Simulation summary

* Sr2AgAuAs2 (space group P-6m2): r²SCAN+rVV10 main component V_zz of the EFG tensor at Sr -0.17 ×10²¹ V/m², Sr quadrupolar asymmetry parameter η_Q 0.00, magnitude of e²qQ/h at the Sr site 1.22 MHz, highest ν_NQR(Sr) 0.203 MHz, main component V_zz of the EFG tensor at Ag 21.2 ×10²¹ V/m², Ag quadrupolar asymmetry parameter η_Q 0.00
* Fe4P12Sm (space group #204): r2SCAN main component V_zz of the EFG tensor at Sm 0.00 ×10²¹ V/m², main component V_zz of the EFG tensor at Fe 3.24 ×10²¹ V/m², Fe quadrupolar asymmetry parameter η_Q 0.00, main component V_zz of the EFG tensor at P -5.47 ×10²¹ V/m², P quadrupolar asymmetry parameter η_Q 0.68
* AlMgPd2 (space group #123): r2SCAN main component V_zz of the EFG tensor at Mg 0.03 ×10²¹ V/m², main component V_zz of the EFG tensor at Pd 2.36 ×10²¹ V/m², Pd quadrupolar asymmetry parameter η_Q 0.47, magnitude of e²qQ/h at the Pd site 37.7 MHz, highest ν_NQR(Pd) 10.9 MHz, main component V_zz of the EFG tensor at Al 0.68 ×10²¹ V/m²
* BaPd2Sr (space group #26): r2SCAN main component V_zz of the EFG tensor at Ba -6.22 ×10²¹ V/m², Ba quadrupolar asymmetry parameter η_Q 0.42, magnitude of e²qQ/h at the Ba site 35.5 MHz, highest ν_NQR(Ba) 18.3 MHz, main component V_zz of the EFG tensor at Sr -5.15 ×10²¹ V/m², Sr quadrupolar asymmetry parameter η_Q 0.49
* Am3LaMn4O12 (space group #6): r²SCAN+U main component V_zz of the EFG tensor at La 14.2 ×10²¹ V/m², La quadrupolar asymmetry parameter η_Q 0.42, magnitude of e²qQ/h at the La site 70.6 MHz, highest ν_NQR(La) 14.9 MHz
* Hf10NbAlSb4 (space group I422): r2SCAN main component V_zz of the EFG tensor at Nb 1.03 ×10²¹ V/m², Nb quadrupolar asymmetry parameter η_Q 0.00, magnitude of e²qQ/h at the Nb site 8.00 MHz, highest ν_NQR(Nb) 1.33 MHz, main component V_zz of the EFG tensor at Al -1.28 ×10²¹ V/m², Al quadrupolar asymmetry parameter η_Q 0.00
* Ge2LaO8Pa (space group #119): r2SCAN main component V_zz of the EFG tensor at La 8.73 ×10²¹ V/m², La quadrupolar asymmetry parameter η_Q 0.00, magnitude of e²qQ/h at the La site 43.5 MHz, highest ν_NQR(La) 9.32 MHz, main component V_zz of the EFG tensor at Pa -20.0 ×10²¹ V/m², Pa quadrupolar asymmetry parameter η_Q 0.00
* As3Ge2Sn (space group #12): r²SCAN+rVV10 main component V_zz of the EFG tensor at Sn -5.31 ×10²¹ V/m², Sn quadrupolar asymmetry parameter η_Q 0.82
* CsTl2NpBr8 (space group P2/m): r²SCAN+U main component V_zz of the EFG tensor at Cs 4.94 ×10²¹ V/m², Cs quadrupolar asymmetry parameter η_Q 0.30, magnitude of e²qQ/h at the Cs site 0.410 MHz, highest ν_NQR(Cs) 0.087 MHz, main component V_zz of the EFG tensor at Tl 14.3 ×10²¹ V/m², Tl quadrupolar asymmetry parameter η_Q 0.68
* CoFeGe2Y (space group #119): r2SCAN main component V_zz of the EFG tensor at Y -1.48 ×10²¹ V/m², Y quadrupolar asymmetry parameter η_Q 0.00, main component V_zz of the EFG tensor at Fe -2.60 ×10²¹ V/m², Fe quadrupolar asymmetry parameter η_Q 0.00, main component V_zz of the EFG tensor at Co 2.78 ×10²¹ V/m², Co quadrupolar asymmetry parameter η_Q 0.00
* RbLiZnH4 (space group P21/m): r2SCAN main component V_zz of the EFG tensor at Rb 2.37 ×10²¹ V/m², Rb quadrupolar asymmetry parameter η_Q 0.78, magnitude of e²qQ/h at the Rb site 7.65 MHz, highest ν_NQR(Rb) 4.19 MHz, main component V_zz of the EFG tensor at Li -0.054 ×10²¹ V/m², Li quadrupolar asymmetry parameter η_Q 0.95
* quadruple perovskite BiCr4Cu3O12 (space group #204): r²SCAN+U main component V_zz of the EFG tensor at Bi 0.00 ×10²¹ V/m², main component V_zz of the EFG tensor at Cu -8.77 ×10²¹ V/m², Cu quadrupolar asymmetry parameter η_Q 0.22, magnitude of e²qQ/h at the Cu site 46.7 MHz, highest ν_NQR(Cu) 23.5 MHz, main component V_zz of the EFG tensor at Cr 4.59 ×10²¹ V/m²